Calculated properties

With HSE06 on r2SCAN geometries, we obtain for a Ga atom (neighbours O at 1.89, 1.94, 1.97 and 1.99 Å; H at 1.64 Å; nearest metal In at 2.97 Å; 1.64 Å from the defect) at an O vacancy holding one H (charge 0; as H on metal; the missing O was bonded to 2 In, 1 Ga and 1 Zn; nearest metals Ga at 2.1 Å, In at 2.2 Å, Zn at 2.3 Å, In at 2.3 Å and Zn at 3.3 Å) in amorphous form of InGaZnO4 (remark: not checked against measurements; a learned potential made the glass; the structure isn't a minimum in HSE06; it may ionize in a larger cell; this method's Ga and In couplings were 30 to 70% too small in two measured radicals; the isotropic part lacks core polarization; this form is never the stable one in HSE06) an isotropic component of the ⁶⁹Ga hyperfine coupling tensor of 182 MHz, a smallest-magnitude principal value of the ⁶⁹Ga hyperfine tensor of 173 MHz, a ⁶⁹Ga hyperfine tensor eigenvalue of second-largest magnitude of 174 MHz and a largest-magnitude principal component of the gallium-69 hyperfine interaction of 200 MHz. With HSE06 on r2SCAN geometries, we obtain for a Ga atom (neighbours O at 1.85, 1.87, 1.93 and 1.95 Å; H at 1.77 Å; nearest metal Ga at 3.02 Å; 1.77 Å from the defect) at interstitial H (charge 0; as H on metal; nearest metals Ga at 1.8 Å, Ga at 1.9 Å, Ga at 2.4 Å, Ga at 2.9 Å and Ga at 3.0 Å) in amorphous form of Ga2O3 (remark: a learned potential made the glass; the structure isn't a minimum in HSE06; this method's Ga and In couplings were 30 to 70% too small in two measured radicals; the isotropic part lacks core polarization; this form is never the stable one in HSE06) an isotropic component of the ⁶⁹Ga hyperfine coupling tensor of 133 MHz, a smallest-magnitude principal value of the ⁶⁹Ga hyperfine tensor of 100 MHz, a ⁶⁹Ga hyperfine tensor eigenvalue of second-largest magnitude of 105 MHz and a largest-magnitude principal component of the gallium-69 hyperfine interaction of 193 MHz.